Simulation summary

- La2SbO5F in #14: r2SCAN shifted to the HSE06 gap refractive index n (λ → ∞) 1.96, optical permittivity ε_opt 3.83, real refractive index (589 nm) 1.99, Δn (long-wavelength limit) 0.024, 589 nm birefringence 0.026, V-number 45